Simulation summary

Q: What does r²SCAN+rVV10 give for Ba₇O₄I₆ [No. 12]?
A: The proportion of oxygen p states at the valence band edge is 82 %.

Task: estimate the r²SCAN+rVV10 result for Pb2OI2 [Ibam].
Answer: proportion of oxygen p states at the valence band edge 13 %

Task: estimate the r2SCAN meta-GGA result for BaZnOS [No. 63].
Answer: proportion of oxygen p states at the valence band edge 27 %

Q: What does r²SCAN+rVV10 give for hexagonal La2O2S [P-3m1]?
A: The proportion of oxygen p states at the valence band edge is 18 %.

Q: What does r2SCAN meta-GGA give for TlSrO₂Cl [No. 12]?
A: The proportion of oxygen p states at the valence band edge is 90 %.

Task: estimate the r2SCAN meta-GGA result for Cd₃O₂Cl₂ [No. 14].
Answer: proportion of oxygen p states at the valence band edge 66 %

Q: What does r2SCAN meta-GGA give for MnO2 [I4/m]?
A: The proportion of oxygen p states at the valence band edge is 65 %.